Q: What does r²SCAN give for Sr8Ru15As16 [P-4m2]?
A: The G is 42 GPa and the elastic modulus (E) is 106 GPa.

Task: estimate the r2SCAN+rVV10 result for BiCu6Mg4SbO12 [P-31m].
Answer: G 49 GPa and elastic modulus (E) 131 GPa

Q: What does r²SCAN give for Ti3Si [P42/n]?
A: The G is 72 GPa and the elastic modulus (E) is 182 GPa.

Q: What does r2SCAN+rVV10 give for In2Te2Se [Imm2]?
A: The G is 14 GPa and the elastic modulus (E) is 36 GPa.

Task: estimate the r2SCAN+rVV10 result for Ga3AlO6 [Pna21].
Answer: G 88 GPa and elastic modulus (E) 232 GPa

Q: What does r²SCAN give for CsTa26Nb4S4 [Fmmm]?
A: The G is 38 GPa and the elastic modulus (E) is 100 GPa.

Q: What does r²SCAN give for WFeAl2Si2 [F222]?
A: The G is 120 GPa and the elastic modulus (E) is 298 GPa.

Q: What does r²SCAN give for ZrNbRh6 [P63/mmc]?
A: The G is 129 GPa and the elastic modulus (E) is 330 GPa.

Task: estimate the r2SCAN+rVV10 result for K2MgSe2 [Ibam].
Answer: G 10 GPa and elastic modulus (E) 27 GPa

Q: What does r²SCAN give for InGa2AlO6 [Pna21]?
A: The G is 77 GPa and the elastic modulus (E) is 202 GPa.

Task: estimate the r²SCAN result for HfSi2N4 [P-3m1].
Answer: G 84 GPa and elastic modulus (E) 196 GPa

Q: What does r2SCAN+U give for BaNiO2 [Cmcm]?
A: The G is 31 GPa and the elastic modulus (E) is 83 GPa.

Q: What does r2SCAN+rVV10 give for MgZnBe2Te4 [Pc]?
A: The G is 26 GPa and the elastic modulus (E) is 67 GPa.

Task: estimate the r2SCAN+U result for AuCrO2 [R-3m].
Answer: G 62 GPa and elastic modulus (E) 167 GPa

Task: estimate the r²SCAN result for Fe3AlSi2 [P4/mmm].
Answer: G 154 GPa and elastic modulus (E) 383 GPa

Task: estimate the r2SCAN+rVV10 result for NaLi2Sr8Cu2Si4Cl5 [P2/m].
Answer: G 25 GPa and elastic modulus (E) 61 GPa